DFT results

Compound  Space group  System  expt.  Theory  Result
Ti4Pt2SiGe3  Amm2, No. 38  -  -  DFT-r2SCAN  E_f -0.76 eV/atom
SrNiF6  R-3m, No. 166  (11-20) slab, 10.7 Å slab  -  r2SCAN+rVV10  ionization potential (IP) 9.30 eV
Ag3Sn  Imm2, No. 44  -  Ag3Sn (Pmmn): band gap 0 eV (a metal, no gap)  DFT-HSE06  theoretical VBM–CBM gap 0.00 eV
HfTa6Mo2  C2/m, No. 12  -  -  PET-OMAD-S (machine-learned potential)  E_f -0.08 eV/atom